[DFT-PBEsol] ZrNbAlC (P-3m1) (remark: without LO-TO splitting): highest Γ-point phonon frequency = 627 cm-1
[SevenNet-l3i5 (machine-learned potential)] PdPtH6 (R-3) (remark: without LO-TO splitting): highest Γ-point phonon frequency = 1523 cm-1
[DFT-r2SCAN] Au3TaSe2Te2 (Cmm2) (remark: without LO-TO splitting): highest Γ-point phonon frequency = 246 cm-1
[DFT-r2SCAN] ordered Cd0.75Hg0.25S (R3m) (remark: without LO-TO splitting): highest Γ-point phonon frequency = 294 cm-1
[DFT-r2SCAN] Al4N3P (P3m1), at 3 GPa (remark: without LO-TO splitting): highest Γ-point phonon frequency = 794 cm-1
[DFT-r2SCAN] SrYCuSe3 (Cmcm) (remark: without LO-TO splitting): highest Γ-point phonon frequency = 209 cm-1
[DFT-PBEsol] CaTiO3 (R-3), lattice fixed to that of CaZrO3 (remark: without LO-TO splitting): highest Γ-point phonon frequency = 630 cm-1
[DFT-PBEsol] CuAu-ordered AgInS2 (remark: without LO-TO splitting): highest Γ-point phonon frequency = 289 cm-1
[DFT-PBEsol] TiO2-II (remark: without LO-TO splitting): highest Γ-point phonon frequency = 806 cm-1; vs experimental value: TiO2 (rutile, P42/mnm): highest zone-centre phonon = 826 cm⁻¹ (Raman-active B2g mode)
[DFT-r2SCAN] Li2CaThTe4 (P2/m) (remark: without LO-TO splitting): highest Γ-point phonon frequency = 228 cm-1
[r2SCAN+D3(BJ)] ZrS3 (P21/m), +2.25% uniaxial strain along [100], other dimensions held (remark: without LO-TO splitting): highest Γ-point phonon frequency = 544 cm-1; vs experimental value: unstrained ZrS3 (P21/m): highest zone-centre phonon = 530 cm⁻¹ (298 K, Ag mode, Raman)
[DFT-HSE06] CdLa3O (Pm-3m) (remark: without LO-TO splitting): highest Γ-point phonon frequency = 338 cm-1
[PET-OMAD-S (machine-learned potential)] In2BSb3 (I-4m2) (remark: without LO-TO splitting): highest Γ-point phonon frequency = 465 cm-1
[DFT-PBEsol] AuCu4Sn (F-43m) (remark: without LO-TO splitting): highest Γ-point phonon frequency = 319 cm-1
[N12] rock-salt TaC, uniaxial strain ε = +1.5% along [111] (remark: without LO-TO splitting): highest Γ-point phonon frequency = 587 cm-1
[DFT-r2SCAN] ZnCdSn3O8 (Cm), +1.5% uniaxial deformation along [010], cell otherwise fixed (remark: without LO-TO splitting): highest Γ-point phonon frequency = 661 cm-1
[rVV10] Sn2ZrSe6 (R-3), -3.6% biaxial strain in the (0001) plane, other dimensions held (remark: without LO-TO splitting): highest Γ-point phonon frequency = 242 cm-1
[DFT-PBEsol] Sn2Ge4SiC (Fmm2), uniaxial strain ε = +2.4% along [001] (remark: without LO-TO splitting): highest Γ-point phonon frequency = 542 cm-1
[DFT-PBEsol] CdSnF6 (P312) (remark: without LO-TO splitting): highest Γ-point phonon frequency = 575 cm-1
[PET-OMAD-S (machine-learned potential)] V2CuAl (I4/mmm) (remark: without LO-TO splitting): highest Γ-point phonon frequency = 371 cm-1
[DFT-r2SCAN] KCu3SSe (P3m1) (remark: without LO-TO splitting): highest Γ-point phonon frequency = 408 cm-1
[DFT-r2SCAN] ordered Hg0.6Zn0.4Te (I-4m2) (remark: without LO-TO splitting): highest Γ-point phonon frequency = 179 cm-1
[DFT (LDA)] HfRuI6 (P-31m), +1.5% biaxial strain parallel to (0001) (remark: without LO-TO splitting): highest Γ-point phonon frequency = 215 cm-1
[PET-MAD-S 1.6 (machine-learned potential)] SiGe4C (P3m1), +2.25% uniaxial deformation along [1-100], cell otherwise fixed (remark: without LO-TO splitting): highest Γ-point phonon frequency = 633 cm-1